At the DFT (r2SCAN) level, InAu5Pd6 [Cmmm] shows an interband contribution to ε2 at 0.5 eV of 37, an interband contribution to ε2 at 0.75 eV of 25, an interband contribution to ε2 at 1 eV of 25, an interband contribution to ε2 at 1.25 eV of 26, an interband contribution to ε2 at 1.5 eV of 22 and an interband contribution to ε2 at 2 eV of 17.